Simulation summary

compound & symmetry & case & theory & remark & result \\
\hline
Zr$_{3}$S$_{2}$Se$_{4}$ & - & Sb at the Se position (Sb$_\text{Se}$) (site 1 of 2) in a sheet, 1 out of 12 & r²SCAN & doubtful & substitution energy E$_{sub}$ 2.9 eV \\
Ba$_{4}$PtAg$_{2}$ & P$\bar{1}$, no. 2 & neutral missing Ag atom (v$_\text{Ag}$), simulation box of 35 atoms & r²SCAN & - & max. displacement of host atoms 0.182 angstrom \\
lithium oxide (Li$_{2}$O) & Pnma, no. 62 & (001) facet, film 11.7 angstroms in thickness & r²SCAN & - & surface energy σ 0.7 J m⁻² \\
A15 niobium-germanium & - & Sb at the Nb position (Sb$_\text{Nb}$), 1 out of 24 & SevenNet-0 (machine-learned potential) & - & substitution energy E$_{sub}$ 0.8 eV \\